PET-MAD-S 1.6+D3(BJ) (machine-learned potential) gives Mg2RbAgF6 in P4/mmm (1 + 1 superlattice) a shear modulus (Hill average) of 46.13 GPa, a Young's modulus (Hill average) of 117.5 GPa, a Poisson's ratio (Hill average) of 0.274, a longitudinal speed of sound in a polycrystal of 5.585 km/s, a transverse speed of sound in a polycrystal of 3.117 km/s and an elastic Debye temperature of 445.8 K. DFT-r2SCAN gives ordered TaWGe0.5Si3.5 in Imm2 (m/n superlattice, m = 1, n = 1) a density of 9.770 g/cm³, a mean distance to the nearest neighbour of 2.633 Å, a lattice constant a of 4.610 Å, a lattice constant b of 9.209 Å, a lattice constant c of 7.998 Å and a mean distance from W to its 10 nearest neighbours of 2.661 Å. rev-vdW-DF2 gives a nanosheet of WSeTe (180°-twisted bilayer with Se in the hollow position) (remark: doubtful) an ionization energy of 4.30 eV. MACE-MPA-0 (machine-learned potential) gives Hg2PbGeO6 in R32 (m/n superlattice, m = 2, n = 2) a formation energy of -0.90 eV per atom.